Computed values

Rb2Tl2HgMn5Te8 (Pccm)
functional: r²SCAN+rVV10
density ρ: 5.98 g/cm3
energy relative to competing phases: 14 meV atom⁻¹
cohesive energy per atom: 3.12 eV atom⁻¹

Ti4B4CN (R-3m)
functional: r²SCAN
r2SCAN square-wire resistivity ρ (w = 8 nm, T = 300 K): 29.2 μΩ·cm

LuScTe₂ (P3̄m1)
functional: r²SCAN, from the Fermi surface
direction-averaged plasma frequency: 3.21 eV

ThRu4As10P2 (C2/m)
functional: r²SCAN
mean atomic volume: 17.8 Å3/atom

Be₃CoS₄ (P3m1)
functional: r²SCAN
formation energy: -1.02 eV atom⁻¹

KLiSi₂ (I4₁/acd)
functional: r²SCAN
shear modulus: 10 GPa
modulus of elasticity: 24 GPa

Ba₂YNbO₆ (BYNO) (I4/m)
functional: r²SCAN
formation energy: -3.40 eV atom⁻¹

CuSSbTe (Pnma)
functional: HSE06
net magnetic moment μ: 0.00 μB per atom

AlGeO₃ (C2/m)
functional: HSE06
net magnetic moment μ: 0.00 μB per atom

O₇V₂Y₂ (Fd3̄m)
functional: r²SCAN
hyperbolic window width ΔE: 0.00 eV
metric chroma (C*): 4
perceptual lightness L*: 55
red–green coordinate a*: -3
b* (yellowness/blueness): -2
flat-surface absorptance averaged over the solar spectrum: 79 %

HgAsP (Pna21)
functional: r²SCAN
theoretical electronic band gap: 0.88 eV

Ca₂Y₄Zn₃ (I4/mmm), (001) face
functional: r²SCAN
specific surface energy: 0.49 J m⁻²